DFT results

crystal & symmetry & system & theory & remark & result \\
\hline
boron monoarsenide & #216 & in shear on (110) along [001], other stresses relaxed & HSE06 on r2SCAN geometries & on a coarse k-mesh that may miss the band edges & band gap (at r2SCAN's highest stress) 0.31 eV \\
carborundum & #216 & in shear on (110) along [001], other stresses relaxed & r2SCAN & on a k-mesh that may miss the band edges & calculated band gap (at 0% shear strain) 1.72 eV; calculated band gap (at 1.4% shear strain) 1.65 eV; calculated band gap (at 3.5% shear strain) 1.52 eV; calculated band gap (at 7% shear strain) 1.26 eV; calculated band gap (at 10.5% shear strain) 0.97 eV; calculated band gap (at 14% shear strain) 0.66 eV \\
silicon dioxide & #92 & α-cristobalite structure, in shear on (001) along [010], other stresses relaxed & HSE06 on r2SCAN geometries & on a coarse k-mesh that may miss the band edges & band gap (at r2SCAN's highest stress) 7.44 eV \\